Calculated properties

DFT-LDA predicts that CoMg (space group Pm-3m) (remark: without LO-TO splitting) has a top zone-centre optical mode of 316 cm^-1.
GAM gives the vanadium palladium nitride V3PdN (space group Pm-3m) (remark: without LO-TO splitting) a top zone-centre optical mode of 658 cm^-1.
DFT (PBEsol) predicts that the tantalum tin selenide TaSnSe2 (space group P-6m2) (-1.5% uniaxial strain along [1-100]) (remark: without LO-TO splitting) has a top zone-centre optical mode of 284 cm^-1.
MACE-MPA-0 (machine-learned potential) predicts that LiLuC2O6 (space group R-3) (remark: without LO-TO splitting) has a top zone-centre optical mode of 1395 cm^-1.